At the r2SCAN meta-GGA level, B<sub>5</sub>BeY<sub>3</sub> (#189) shows a density of 4.74 g/cm³, a signed distance to the hull of all other phases (positive above) of 52 meV per atom, a cohesive energy of the solid of 5.73 eV atom⁻¹ and a density of states at the Fermi energy of 0.38 per eV per atom.